DFT results

We ran r2SCAN+rVV10 on a KCdCl3(101) slab (Pnma) and found that its ionization potential (IP) is 7.13 eV.
We ran PBEsol on Ti47ReIn16 (Cm) and found that its ρ is 6.38 g/cc, its decomposition energy (negative if stable) is 14 meV/atom and its D(EF) is 0.71 per eV per atom.
When ZnGa2SiN4 (I-42m) is calculated with HSE06, the theoretical band-gap energy is 3.94 eV.
When Cu replacing Zn (Cu(Zn)) in CaZnOS (P6_3mc) is calculated with the study of a defect (r2SCAN, against HSE06's band edges), the formation energy of the defect with the Fermi level at mid-gap, under growth conditions that favour it is 0.45 eV.
When Mg7Sn(CO3)8 (R-3) (NSP calculation) is calculated with r2SCAN+U, the V/N is 9.8 Å^3/atom.
When a FeSi-type PdGa(100) slab is calculated with RPBE, the adsorption energy of atomic sulfur at the GGA-RPBE level is -0.39 eV.
We ran r²SCAN on MnAl2 (P4/mmm) and found that its V/N is 15.3 Å^3/atom.
We ran r²SCAN on TaPt2Be (P4/mmm) and found that its heat of formation is -0.76 eV per atom.
We ran r²SCAN on CaW15Rh48 (Fmm2) and found that its ρ is 14.21 g/cc, its decomposition energy (negative if stable) is 8 meV/atom, its cohesive energy per atom is 6.26 eV per atom and its D(EF) is 0.71 per eV per atom.
When the (10-11) surface of YMo6Se8 (R-3) is calculated with r²SCAN, the γ_surf is 0.43 J/m².
When TiVC2 (R-3m) is calculated with r²SCAN, the heat of formation is -0.77 eV per atom.
We ran r²SCAN on Sc4Bi3 (I-43d) and found that its G is 33 GPa and its Young's modulus (Y) is 85 GPa.